Pb2SeTe (space group R-3m, no. 166), (0001)-plane biaxial strain: +2%, cell clamped out of plane
functional: PET-MAD-S 1.6 (machine-learned potential)
remark: without LO-TO splitting
top optical phonon: 114 cm-1

Pt3Zn3Sn2 (space group Pmm2, no. 25), uniaxial strain ε = +1% along [100]
functional: DFT (r2SCAN)
longest distance from Sn to its first shell of neighbours: 2.989 Å
mean transverse strain: -0.448 %

Ga2AlP3 (space group P3m1, no. 156), +2% strain along the [0001] axis, no transverse cell relaxation
functional: PBE0@PBE
calculated smallest direct gap: 3.363 eV

La2PtSnO6 (space group R-3, no. 148)
functional: DFT (PBE)
density of states within about 0.2 eV of the Fermi level: 0.433 states/eV per atom